{"compound": "PbCa₃O", "space_group": "Pm3̄m, #221", "system": "on the lattice of Ba3PbO", "method": "GGA-PBEsol", "mean distance to the nearest neighbour [Å]": 2.930, "mean distance from the Ca site to its 2 nearest neighbours [Å]": 2.705}